Calculated properties

HfNbCN (I41md, tetragonal) by BLYP (remark: doubtful: it includes the strain energy of another functional's geometry) -> enthalpy of formation -1.23 eV atom⁻¹
ordered Mg0.4Cd0.6S (Imm2, orthorhombic) by PET-OMAD-S+D3(BJ) (machine-learned potential) -> cell volume per atom 23.1 Å^3/atom